Computed values

* orthorhombic BaSr2F8 (Immm, No. 71): DFT (r2SCAN) states at the Fermi level per eV per atom of its element (Ba 5d) 0.022, states at the Fermi level per eV per atom of its element (Sr 4d) 0.025, states at the Fermi level per eV per atom of its element (F 2p) 0.85
* monoclinic Cs3Ac2NpTe6 (C2/m, No. 12): r²SCAN+rVV10 mean Bader basin volume (Cs) 41.5 Å³, mean Bader basin volume (Ac) 27.9 Å³, mean Bader basin volume (Np) 24.7 Å³, mean Bader basin volume (Te) 53.7 Å³
* hexagonal NbV6Sn6 (P6/mmm, No. 191): DFT (r2SCAN) bulk modulus 112 GPa
* tetragonal SrMnF4 (I4_1/a, No. 88): r²SCAN+U gap slope with pressure 53.9 meV/GPa, calculated gap slope with log volume -2.86 eV, calculated least direct gap slope with log volume -3.57 eV, log moment slope with log volume 0.06, hydrostatic bulk modulus 53.0 GPa
* monoclinic PtTiS4 (C2/m, No. 12): hybrid DFT (HSE06) calculated band gap 1.13 eV
* monoclinic CaWF5 (C2/c, No. 15): r²SCAN+U bulk over shear modulus 3.19, longitudinal sound speed 4.61 km/s, transverse sound speed 2.17 km/s, mean sound speed 2.44 km/s, Debye temperature 288 K, minimum lattice thermal conductivity 0.78 W/(m K)
* tetragonal Ca2Pd2AgIn5 (P4/mbm, No. 127): DFT (r2SCAN) plasma frequency 4.92 eV, rms Fermi velocity 7.10 ×10⁵ m/s, resistivity times mean free path 15.5 ×10⁻¹⁶ Ω m², lowest plasma frequency 4.51 eV, highest plasma frequency 5.65 eV, resistivity times mean free path along best axis 11.9 ×10⁻¹⁶ Ω m²
* monoclinic YHfPt2 (P2_1/m, No. 11): DFT (r2SCAN) nearest neighbours (Hf–Pt) 2.65 Å, nearest neighbours (Y–Pt) 2.94 Å
* triclinic AuS2Br2 (P-1, No. 2): r²SCAN+rVV10 volume 27.5 Å³/atom
* tetragonal Ta4Ru5Sn (P4/mmm, No. 123): DFT (r2SCAN) electrons per atom (filled shells, Ta 5d) 3.8, band centre from the Fermi level (filled shells, Ta 5d) -3.67 eV, electrons per atom (filled shells, Ru 4d) 7.4, band centre from the Fermi level (filled shells, Ru 4d) -3.53 eV, electrons per atom (filled shells, Sn 5s) 1.2, band centre from the Fermi level (filled shells, Sn 5s) -9.34 eV
* Sr3Ag2I8 (C2/m): r²SCAN+rVV10 volume 41.5 Å³/atom
* orthorhombic calcium scandate (Cmcm, No. 63): DFT (r2SCAN) electron density of states mass 1.0 m_e, effective density of conduction states at 300 K 2.5e+19 per cm³, distance to the next conduction band 0.18 eV, hole mass 1.9 m_e, hole density of states mass 3.7 m_e, effective density of valence states at 300 K 1.8e+20 per cm³